Simulation summary

[DFT-PBE] HfAl in P4/mmm, neutral H interstitial, 32-atom cell: N(E) within ~0.4 eV of EF = 0.685 states/eV per atom
[TPSS] Al4Sb3N in P-43m, No. 215: N(E) within ~0.4 eV of EF = 0.355 states/eV per atom
[DFT-PBEsol] RuB2 (ruthenium diboride) in Pmmn, No. 59, neutral O interstitial (O_{i}), simulation box of 24 atoms: N(E) within ~0.4 eV of EF = 0.256 states/eV per atom
[DFT-r2SCAN] Sn3Si4 (tin silicide) in R3m, No. 160 (remark: doubtful): N(E) within ~0.4 eV of EF = 0.127 states/eV per atom
[RPBE] LaB6 (lanthanum hexaboride) in Pm-3m, No. 221, neutral vacancy on the B sublattice (V_{B}), simulation box of 28 atoms: N(E) within ~0.4 eV of EF = 0.175 states/eV per atom
[DFT-PBEsol] TiHf2C2N in I4mm, Zr substituting for Hf (next to 2 C and 4 N), 1 in 10: N(E) within ~0.4 eV of EF = 0.237 states/eV per atom
[DFT-PBE] Bi2O2Te in I4/mmm, neutral Te-on-Bi antisite, 25-atom cell: N(E) within ~0.4 eV of EF = 0.127 states/eV per atom
[optB88-vdW] Ta-Al compound Ta3Al5 in P4/mmm, No. 123, neutral vacancy on the Al sublattice (V_{Al}) (next to 8 Al and 4 Ta), simulation box of 32 atoms: N(E) within ~0.4 eV of EF = 0.397 states/eV per atom
[DFT-PBE] TaNbN in P31m, neutral N vacancy (site 1 of 2), 27-atom cell: N(E) within ~0.4 eV of EF = 0.509 states/eV per atom
[PBE+D3(BJ)] Ta2WReS8 (tantalum tungsten rhenium sulfide) in Pmm2, No. 25, neutral vacancy on the Ta sublattice (V_{Ta}) (site 2 of 2), simulation box of 24 atoms: N(E) within ~0.4 eV of EF = 0.535 states/eV per atom
[DFT (LDA)] ZrSeTe in P3m1, No. 156, neutral native Se interstitial (Se_{i}), simulation box of 27 atoms: N(E) within ~0.4 eV of EF = 0.365 states/eV per atom
[DFT-PBEsol] ordered PtZn0.5Hg0.5Si2 in P-3m1, No. 164: N(E) within ~0.4 eV of EF = 0.368 states/eV per atom
[optB88-vdW] TaMoS4 (tantalum molybdenum sulfide) in P-6m2, No. 187, substitutional Re impurity at the Mo site (Re_{Mo}), on 1 of 4 sublattice sites: N(E) within ~0.4 eV of EF = 0.428 states/eV per atom
[DFT-r2SCAN] TaWN2 (tantalum tungsten nitride) in Pmm2, No. 25, substitutional O impurity at the N site (O_{N}) (next to 4 Ta and 2 W), with 25% oxygen: N(E) within ~0.4 eV of EF = 0.492 states/eV per atom
[SCAN] Si2CGe in R3m, P substituting for C, 1 in 7: N(E) within ~0.4 eV of EF = 0.184 states/eV per atom
[DFT-PBEsol] HfVO4 (hafnium vanadium oxide) in Cmmm, No. 65: N(E) within ~0.4 eV of EF = 0.446 states/eV per atom, spin polarisation in the vicinity of the Fermi level = 98.29 %, maximum local spin moment = 1.029 Bohr magnetons
[DFT-PBEsol] Ti-Al compound Ti2Al5 in R-3m, No. 166, substitutional Si impurity at the Al site (Si_{Al}) (site 1 of 3), with 20% silicon: N(E) within ~0.4 eV of EF = 0.675 states/eV per atom
[LAK] In2BP2As in I-4m2: N(E) within ~0.4 eV of EF = 0.029 states/eV per atom
[DFT-r2SCAN] NbW2CN2 in P-6m2, Bi substituting for W, under -2.4% of biaxial strain in the (0001) plane (on the ordered crystal's own axes), 1 in 8: N(E) within ~0.4 eV of EF = 0.281 states/eV per atom
[DFT-r2SCAN] Ga4P3N in Cm: N(E) within ~0.4 eV of EF = 0.040 states/eV per atom, ΔH_mix relative to GaP (R-3m) and GaN (R-3m) = 41.34 meV atom⁻¹
[DFT-PBE] PdAs2 (palladium diarsenide) in Pa-3, No. 205: N(E) within ~0.4 eV of EF = 0.268 states/eV per atom
[LAK] hexagonal tungsten mononitride in P-6m2, No. 187, substitutional Mo impurity at the W site (Mo_{W}), on 1 of 18 sublattice sites: N(E) within ~0.4 eV of EF = 0.514 states/eV per atom
[DFT-PBEsol] Nb2CAl MAX phase in P63/mmc, No. 194, neutral vacancy on the Nb sublattice (V_{Nb}), simulation box of 32 atoms: N(E) within ~0.4 eV of EF = 0.393 states/eV per atom
[DFT-r2SCAN] Au in Fm-3m: N(E) within ~0.4 eV of EF = 0.293 states/eV per atom